First-principles data

Q: What does PBEsol with spin–orbit coupling give for the Sr-Pt-In compound SrPtIn₆ (P4/mmm, no. 123)?
A: The Tc with μ* = 0.10 is 0.27 K and the Tc with μ* = 0.16 is 0.00 K.

Q: What does PBEsol with spin–orbit coupling give for palladium telluride (Pd₃Te₄) (Fd-3m, no. 227)?
A: The Tc with μ* = 0.10 is 0.95 K and the Tc with μ* = 0.16 is 0.24 K.